tetragonal Sr₂Pt₄Si₂As (space group I-4m2), (116) surface by DFT (r2SCAN) -> surface energy σ 1.00 J/m²
rhombohedral Cs₄SrSn₃Se₉ (space group R3), (13-41) surface by r2SCAN+rVV10 (remark: perhaps lowered by a distortion) -> surface energy σ 0.43 J/m²
PbGe(BO3)2 (space group R-3), (0001) surface by DFT (r2SCAN) (remark: may be polar) -> surface energy σ 1.88 J/m²
Sr4PdCu3 (space group Pmm2), (001) surface by DFT (r2SCAN) -> surface energy σ 0.36 J/m²
monoclinic Sr₂YbNbO₆ (space group P2₁/c), (11-1) surface by r2SCAN+rVV10 -> surface energy σ 1.37 J/m²
koutekite (Cu₅As₂), (011) surface by DFT (r2SCAN) (remark: perhaps lowered by a distortion) -> surface energy σ 0.60 J/m²
MnFe3Al4 (space group P4/mmm), (110) surface by DFT (r2SCAN) -> surface energy σ 1.83 J/m²
orthorhombic HoGaO₃ (space group Pnma), (121) surface by DFT (r2SCAN) -> surface energy σ 1.50 J/m²
MgZr8 (space group I4/mmm), (100) surface by DFT (r2SCAN) -> surface energy σ 1.61 J/m²
LaGeSb (space group Cmcm), (021) surface by DFT (r2SCAN) -> surface energy σ 0.73 J/m²
tetragonal Cd₂SiS₄ (space group I-4), (112) surface by DFT (r2SCAN) -> surface energy σ 0.54 J/m²
NdZrIr (space group P4/nmm), (103) surface by DFT (r2SCAN) -> surface energy σ 1.34 J/m²